ordered InSe0.25S0.75 (#6) by r2SCAN => electronic permittivity by r2SCAN 8.90
Nd2Cu3Zn3Ge3 (neodymium copper zinc germanide) (#189) by r2SCAN, quasi-harmonic to first order => mean linear thermal expansion at 300 K by r2SCAN 16.0 10⁻⁶/K, mean linear thermal expansion from 300 to 1000 K by r2SCAN 16.5 10⁻⁶/K, mean Grüneisen parameter at 300 K by r2SCAN 1.94, thermal pressure coefficient at 300 K by r2SCAN 4.35 MPa/K
V2N (vanadium nitride) (#136) by r2SCAN, from the optical spectrum => plasma energy of the free electrons 3.66 eV
Mg3ZnO2(NO3)(OH)3 (#4) by HSE06 => calculated band gap 3.73 eV
NOF (#62) by the Bethe-Salpeter equation for an X-ray absorption spectrum (on r2SCAN's bands) => cross-section at the first peak of the N K edge by the Bethe-Salpeter equation 9.79 Mb
BaSrMg4BiAs3 (#12) by r2SCAN => shear modulus 33 GPa, Young's modulus 80 GPa
Al6WO12 (P-1) by HSE06 => energy of formation -2.89 eV per atom
Cs2Rb8Cr11Te16 (cesium rubidium chromium telluride) (#8) by r2SCAN => bulk modulus 16 GPa
Y3ScO6 (yttrium scandium oxide) (#148) by r2SCAN0 => calculated least direct gap 7.32 eV, density 4.86 g/cm³, energy above competing phases -5 meV/atom
IrSn (P-62m), (20-21) surface by r2SCAN => surface energy 1.44 J/m²
ordered MgIn1.5Al0.5O4 (#12) by r2SCAN (remark: without LO-TO splitting) => top optical phonon 698 cm⁻¹
LaTiO2N (130) surface (#24) by r2SCAN => surface energy 1.34 J/m²